First-principles data

1. Cu diffusion along the Σ19 (331)[1-10] symmetric tilt grain boundary in fcc Al: RPBE (remark: the same calculation in r2SCAN missed its lab check) segregation energy referenced to the solute's lowest-energy site in bulk Al (negative values favor segregation) -0.29 eV